BaLaAg₁₀ (space group No. 47); r2SCAN meta-GGA; elastic constant (C44) 20.1 GPa; elastic constant (C55) 21.1 GPa; elastic constant (C66) 21.6 GPa
YMgAl (space group No. 194); r2SCAN meta-GGA; reflectance (450 nm) 58 %; reflectance (550 nm) 57 %; reflectance (633 nm) 57 %; reflectance (650 nm) 57 %
Ag₃CuF₈ (space group No. 166); r2SCAN meta-GGA; volume 12.6 Å³ per atom
CaMg₃Rh₄ (space group No. 123); r2SCAN meta-GGA; absorption of a small sphere in water (400 to 700 nm) 26 μm²/μm³; absorption of a small sphere in water (700 to 1350 nm) 5.7 μm²/μm³